First-principles data

We ran PET-OMAD-S (machine-learned potential) on InAl2NAs2 [#156] (+3% biaxial strain in the (0001) plane, other dimensions held) and found that its E(ε) − E(0) is 20.09 meV atom⁻¹ and its avg. in-plane stress (+ = tension) is 4.992 GPa. When BaSrAgBi [#216] (+1.5% biaxial strain in the (111) plane) is calculated with AM05, the E(ε) − E(0) is 2.562 meV atom⁻¹ and the avg. in-plane stress (+ = tension) is 0.863 GPa. When YBiO2I2 [#99] (+1% biaxial strain in the (001) plane) is calculated with DFT-LDA, the E(ε) − E(0) is 1.939 meV atom⁻¹ and the avg. in-plane stress (+ = tension) is 1.400 GPa. We ran GGA-PBEsol on CsCuC2 [#131] (+0.75% uniaxial strain along [110]) and found that its E(ε) − E(0) is 0.020 meV atom⁻¹ and its σ (uniaxial, tension positive) is 0.028 GPa. When Tl2PdCl3Br [#38] (+1.6% uniaxial strain along [001], other dimensions held) is calculated with r²SCAN, the E(ε) − E(0) is 0.563 meV atom⁻¹ and the σ (uniaxial, tension positive) is 0.349 GPa. When trigonal selenium [#152] (-1.5% biaxial strain in the (10-10) plane) is calculated with r2SCAN+D3(BJ), the E(ε) − E(0) is 1.772 meV atom⁻¹ and the avg. in-plane stress (+ = tension) is -0.685 GPa. We ran CHGNet 0.3.0 (machine-learned potential) on FeTaF6 [#225] (+1% uniaxial strain along [001]) and found that its E(ε) − E(0) is 0.398 meV atom⁻¹ and its σ (uniaxial, tension positive) is 0.863 GPa. We ran r²SCAN on Li2O [Pnma] (+1.6% uniaxial strain along [100]) and found that its E(ε) − E(0) is 0.729 meV atom⁻¹ and its σ (uniaxial, tension positive) is 2.957 GPa. We ran DFT-LDA on Te [P3121] (+3% shear strain between [0001] and [1-100]) (remark: doubtful: it relaxed to a cell whose proportions differ from the given one's by over 8%) and found that its E(ε) − E(0) is 4.661 meV atom⁻¹ and its shear stress component is 1.583 GPa. We ran TM on InAl5AsSb5 [#156] (+3% biaxial strain in the (11-20) plane) and found that its E(ε) − E(0) is 17.45 meV atom⁻¹ and its avg. in-plane stress (+ = tension) is 3.185 GPa. When double perovskite Sr2AlTaO6 [Fm-3m] (+3% biaxial strain in the (110) plane, other dimensions held) is calculated with optB88-vdW, the E(ε) − E(0) is 26.88 meV atom⁻¹ and the avg. in-plane stress (+ = tension) is 11.15 GPa. When MgZn3Se3Te [#156] (-1% biaxial strain in the (11-20) plane) is calculated with r²SCAN, the E(ε) − E(0) is 1.543 meV atom⁻¹ and the avg. in-plane stress (+ = tension) is -0.985 GPa. We ran PBEsol+D3(BJ)-ATM on Mg4TeSe3 [Pm-3m] (+2% biaxial strain in the (111) plane, other dimensions held) and found that its E(ε) − E(0) is 7.833 meV atom⁻¹ and its avg. in-plane stress (+ = tension) is 2.863 GPa. We ran r2SCAN+D3(BJ) on hafnium trisulfide (HfS3) [#11] (-3% uniaxial strain along [010]) and found that its E(ε) − E(0) is 10.03 meV atom⁻¹ and its σ (uniaxial, tension positive) is -5.296 GPa. We ran r²SCAN on YTeH [P-6m2] (-2.4% uniaxial strain along [0001]) and found that its E(ε) − E(0) is 5.002 meV atom⁻¹ and its σ (uniaxial, tension positive) is -3.341 GPa. When selenium disulfide (SeS2) [#5] (+0.5% uniaxial strain along [010]) is calculated with BEEF-vdW (remark: doubtful: it relaxed to a cell whose proportions differ from the given one's by over 8%), the E(ε) − E(0) is -0.004 meV atom⁻¹ and the σ (uniaxial, tension positive) is 0.018 GPa.